Simulation summary

heavily indium-doped 3C-SiC (F-43m, doping concentration 1.5×10²¹ cm⁻³, 3.12% Si-site substitution), periodic neutral impurities, r2SCAN lattice of the undoped host, spin-orbit coupling neglected / LAK on r2SCAN geometries (remark: not checked against measurements; its carriers are neither clearly free nor bound; the valence band edge is ill-defined) / calculated mean energy of the minority-spin impurity band in the gap (above the valence band edge) 0.16 eV / calculated bottom of the minority-spin impurity band in the gap (above the valence band edge) 0.03 eV / calculated top of the minority-spin impurity band in the gap (above the valence band edge) 0.30 eV / filling of the minority-spin impurity band in the gap 54 % / share on In of the minority-spin impurity band in the gap 13 % / share on In's neighbors of the minority-spin impurity band in the gap 30 %
dissociation of InCl(OH)2 into In(OH)2 and Cl in the gas phase / ωB97M-V//ωB97X-D3(BJ) (remark: not checked against measurements) / bond dissociation energy at 0 K 3.79 eV
aqueous conversion of [Ni(HPO4)(H2O)5] (octahedral, triplet, ligand bound by 1 phosphoryl O, protonated at phosphoryl O) to [Ni(HPO4)(H2O)4] (octahedral, triplet, ligand bound by 2 phosphoryl O, protonated at phosphoryl O), balanced by liquid water; ligand, in any protonation state: phosphate / LC-ωPBE-D3(BJ)/SMD//B3LYP-D4 with no outer waters (remark: not checked against measurements) / standard Gibbs energy change at 25 °C 12.4 kJ/mol
TaC (space group No. 225), Ru diffusing interstitially / r2SCAN / Bader charge of Ru (in the lowest state) -0.05 e / magnetic moment of Ru (in the lowest state) 0.0 μB / relaxation volume (in the lowest state) 24.4 Å³ / shortest Ru-C distance (in the lowest state) 1.99 Å / shortest Ru-Ta distance (in the lowest state) 2.20 Å
anatase cell of 8 TiO2 units with nitrogen replacing 1 of the oxygen atoms and 1 H in the interstices, lowest-energy config. found, zero-stress cell, s.g. Cm, ideal-anatase axes a ≤ b, monodomain, const. strain, 0 K / LDA (remark: the same calculation in r2SCAN+rVV10 missed its lab check) / mean static permittivity 43.2 / static permittivity along a 48.9 / static permittivity along b 53.5 / static permittivity along c 27.2
aqueous [Ba(C2H3O2)(H2O)7]⁺, distorted dodecahedral, singlet, ligand bound by 1 carboxyl O; ligand, in any protonation state: acetate / ωB97M-V/SMD//B3LYP-D4 with no outer waters / Wiberg bond order from Ba to the ligand's carboxyl O 0.05 / highest Wiberg bond order from Ba to water 0.04
the reaction 9 AlH3(N(CH3)3)(g) + 2 Co(CO)3(NO)(g) → Co2Al9(s) + 9 N(CH3)3(g) + 6 CO(g) + 23/2 H2(g) + N2(g) + 2 H2O(g) / rev-vdW-DF2 (remark: this method missed its lab check, putting depositions too far uphill) / electronic reaction energy -2.53 eV / reaction free energy with each gas at 1 bar (200 °C) -13.96 eV / reaction free energy with each gas at 1 bar (300 °C) -16.22 eV / reaction free energy with each gas at 1 bar (400 °C) -18.48 eV
amorphous 1:3:6 indium-gallium-zinc oxide, O atom (neighbours Ga at 1.85 Å (which has 4 O), Zn at 1.90 Å (4 O), Ga at 1.90 Å (4 O)), quenched structure 4, no defects / r2SCAN (remark: not checked against measurements; a learned potential made the glass) / initial-state O 1s binding-energy shift (relative to its element's mean in the defect-free film) 0.36 eV